{"formula": "ordered In0.125Ga0.75Al0.125N", "sg": "F-43m", "case": "neutral In interstitial (In_i), 32-atom cell, chemical potentials of the pure elements", "xc": "HSE", "remark": "doubtful: it includes the strain energy of another functional's geometry", "defect formation energy [eV]": 10.36}
{"formula": "Ir4Sn4Sr3", "sg": "I-42m", "case": "neutral H at an interstitial site (H_i), 33-atom cell, chemical potentials of the pure elements", "xc": "r2SCAN+SOC", "remark": "doubtful: it includes the strain energy of another functional's geometry", "defect formation energy [eV]": -0.06}
{"formula": "Ga5InSb6", "sg": "P3m1", "case": "neutral vacant Ga site (Va_Ga) (site 3 of 5), 48-atom cell, chemical potentials of the pure elements", "xc": "r²SCAN", "remark": "doubtful", "defect formation energy [eV]": 2.31}
{"formula": "BaCaN4", "sg": "C2", "case": "neutral Ca vacancy, 24-atom cell, from the pure elements", "xc": "PET-MAD-S 1.6 (machine-learned potential)", "defect formation energy [eV]": 2.84}
{"formula": "NbPtRhZn", "sg": "I-4m2", "case": "neutral H at an interstitial site (H_i), 32-atom cell, chemical potentials of the pure elements", "xc": "r²SCAN", "defect formation energy [eV]": 0.63}
{"formula": "Nb14PtSn", "sg": "Cmmm", "case": "neutral Sn antisite on the Nb site (Sn_Nb) (site 5 of 6), 32-atom cell, chemical potentials of the pure elements", "xc": "GGA-PBEsol", "defect formation energy [eV]": -0.23}
{"formula": "Au7CuSn8", "sg": "P-3m1", "case": "neutral Au antisite on the Sn site (Au_Sn) (site 3 of 4), 48-atom cell, chemical potentials of the pure elements", "xc": "DFT-LDA", "remark": "doubtful: it includes the strain energy of another functional's geometry", "defect formation energy [eV]": 0.97}
{"formula": "AsGa7P3Sb3", "sg": "P1", "case": "neutral vacant Ga site (Va_Ga) (site 2 of 7), 42-atom cell, chemical potentials of the pure elements", "xc": "r2SCAN+D4", "remark": "doubtful: it includes the strain energy of another functional's geometry", "defect formation energy [eV]": 3.04}
{"formula": "TaNbMoAl9", "sg": "Fmm2", "case": "neutral H interstitial, 36-atom cell, from the pure elements", "xc": "PET-OMat-S (machine-learned potential)", "defect formation energy [eV]": 1.02}
{"formula": "Fe4MnNi4Pt3", "sg": "Pmmm", "case": "neutral vacant Ni site (Va_Ni) (next to 6 Fe, 2 Ni and 4 Pt), 48-atom cell, chemical potentials of the pure elements", "xc": "GGA-PBEsol", "defect formation energy [eV]": 1.99}
{"formula": "Au12Pd3V", "sg": "P4/mmm", "case": "neutral Pd antisite on the Au site (Pd_Au) (site 2 of 5), 32-atom cell, chemical potentials of the pure elements", "xc": "SevenNet-0 (machine-learned potential)", "defect formation energy [eV]": -0.06}
{"formula": "Cu2Te", "sg": "C2/m", "case": "neutral Te antisite on the Cu site (Te_Cu) (11-fold site), copper-rich, 24 atoms/cell", "xc": "SG4", "remark": "doubtful: it includes the strain energy of another functional's geometry", "defect formation energy [eV]": 1.84}
{"formula": "GeNi3PtSi3", "sg": "R3", "case": "neutral vacant Pt site (Va_Pt), 32-atom cell, chemical potentials of the pure elements", "xc": "r²SCAN", "defect formation energy [eV]": 0.83}
{"formula": "PdTa2Ti5", "sg": "Fmm2", "case": "neutral O at an interstitial site (O_i), 32-atom cell, chemical potentials of the pure elements", "xc": "SevenNet-l3i5 (machine-learned potential)", "remark": "doubtful", "defect formation energy [eV]": -5.13}
{"formula": "In3Zn2", "sg": "P6_3/mmc", "case": "neutral vacant Zn site (Va_Zn), zinc-rich, 30 atoms/cell", "xc": "HSE", "remark": "doubtful: it includes the strain energy of another functional's geometry", "defect formation energy [eV]": 0.27}
{"formula": "AuLa2Pd4Sb3", "sg": "P-4m2", "case": "neutral vacant Sb site (Va_Sb) (4-fold site), 30-atom cell, chemical potentials of the pure elements", "xc": "r²SCAN", "remark": "doubtful: it includes the strain energy of another functional's geometry", "defect formation energy [eV]": 1.98}